First-principles data

monoclinic Ga3Ir2La2 [C2/m, monoclinic] by r2SCAN => minimum Ir–Ga interatomic distance 2.57 Å, minimum La–Ir interatomic distance 3.07 Å
tetragonal CaNi4P3 [P4/mmm, tetragonal] by r2SCAN => average Bader charge of Ca 1.36 e, average Bader charge of Ni 0.12 e, average Bader charge of P -0.61 e
monoclinic Ga3IrLa2 [Cm, monoclinic] by r2SCAN => absorption cross section per unit volume of a small sphere in water from 400 to 700 nm 16 μm²/μm³, absorption cross section per unit volume of a small sphere in water from 700 to 1350 nm 4.9 μm²/μm³
LiVCl3 [C2/m] by r2SCAN+U => mh* (∥ a) 14 m₀, hole effective mass perpendicular to the ab plane 15 m₀, mh* (∥ b) 42 m₀
monoclinic Br8Tl2V3 [C2/m, monoclinic] by r2SCAN+U+rVV10 => absolute local spin moment on V including SOC 2.57 μB, net spin moment μS from a spin-orbit calculation 3.00 μB per formula unit
TiMoAs4 [Cm] by r2SCAN => Ti 3d orbital occupancy per atom 3.0, titanium 3d band centre (filled states only, Fermi level at zero) -2.01 eV, Mo 4d orbital occupancy per atom 5.3, molybdenum 4d band centre (filled states only, Fermi level at zero) -2.98 eV, As 4s orbital occupancy per atom 1.6, arsenic 4s band centre (filled states only, Fermi level at zero) -11.18 eV
orthorhombic Au3Mg3Zn2 [Immm, orthorhombic] by r2SCAN => second-order elastic constant C11 99.6 GPa, second-order elastic constant C12 85.1 GPa, second-order elastic constant C13 83.5 GPa, second-order elastic constant C22 140 GPa, second-order elastic constant C23 42.0 GPa, second-order elastic constant C33 122 GPa
monoclinic Al2Ta2Ti5 [C2/m, monoclinic] by r2SCAN => Vzz(Ta) 6.92 ×10²¹ V/m², quadrupole asymmetry parameter for tantalum 0.49, absolute value of the nuclear quadrupole coupling constant of tantalum 531 MHz, highest Ta NQR frequency 111 MHz, Vzz(Al) 0.96 ×10²¹ V/m², quadrupole asymmetry parameter for aluminum 0.14
Rb4Tc6S13 [C2/c] by HSE06 => calculated electronic band gap 1.70 eV
orthorhombic AuGa2Sc [Cmcm, orthorhombic] by r2SCAN => Sc 3d PDOS at EF (states/eV/Sc atom) 0.79, Au 5d PDOS at EF (states/eV/Au atom) 0.13, Ga 4s PDOS at EF (states/eV/Ga atom) 0.070, Ga 4p PDOS at EF (states/eV/Ga atom) 0.22
orthorhombic GaMgNO [Pca2_1, orthorhombic] by r2SCAN => average Bader charge of Mg 1.72 e, average Bader charge of Ga 1.68 e, average Bader charge of O -1.62 e, average Bader charge of N -1.79 e
monoclinic Mg2O10P2U [C2/m, monoclinic] by r2SCAN => mean atomic volume 12.7 Å3/atom
hexagonal Al2La6Ni [P-62m, hexagonal] by r2SCAN => B0 39 GPa
tetragonal Al5Rh4Zr [P4/mmm, tetragonal] by r2SCAN => imaginary dielectric function ε2 (interband only) at 0.5 eV 51, imaginary dielectric function ε2 (interband only) at 0.75 eV 45, imaginary dielectric function ε2 (interband only) at 1 eV 36, imaginary dielectric function ε2 (interband only) at 1.25 eV 29, imaginary dielectric function ε2 (interband only) at 1.5 eV 25, imaginary dielectric function ε2 (interband only) at 2 eV 16
tetragonal HfRu4Y3 [P4/mmm, tetragonal] by r2SCAN => absorption cross section per unit volume of a small sphere in water from 400 to 700 nm 17 μm²/μm³, absorption cross section per unit volume of a small sphere in water from 700 to 1350 nm 8.1 μm²/μm³
tetragonal Ni4Pd3W [I4/mmm, tetragonal] by r2SCAN => R(450 nm) 67 %, R(550 nm) 67 %, R(633 nm) 65 %, R(650 nm) 66 %
Ba2PrPaO6 [P21/c] by r2SCAN => electron effective mass m* 37.00 m₀
tetragonal Mg2NiPt9 [P4/mmm, tetragonal] by r2SCAN => minimum Ni–Pt interatomic distance 2.72 Å, Pt–Pt nearest-neighbor distance 2.72 Å, minimum Mg–Pt interatomic distance 2.76 Å
triclinic BBaS3 [P1, triclinic] by r2SCAN+rVV10 => mean atomic volume 25.0 Å3/atom
rhombohedral Ce3La4N8Y [R-3m, rhombohedral] by r2SCAN => magnetization 0.068 T, spin polarization P at the Fermi energy 62 %
Ag2SnF6 [P21/c] by r2SCAN => electron effective mass m* 0.55 m₀
orthorhombic C2CuK2O6 [Fdd2, orthorhombic] by r2SCAN+U => O 2p orbital occupancy per atom 4.8, occupied O 2p band center relative to the valence band maximum -3.22 eV
monoclinic Ca2O6OsRu [P2_1/m, monoclinic] by r2SCAN => calculated band gap Eg of the nonmetallic spin channel 1.55 eV
PuSb2 [Cmce] by r2SCAN+rVV10 => average Bader charge of Pu 1.33 e, average Bader charge of Sb -0.67 e